Simulation summary

| Compound | Symmetry | Method | Result |
|---|---|---|---|
| Cs2AuO2Br | Cmcm | HSE06 | theoretical minimum direct energy gap 3.56 eV |
| Hg5Ga2Ge2Se11 | P1 | r²SCAN | ΔH_f -0.4 eV per atom |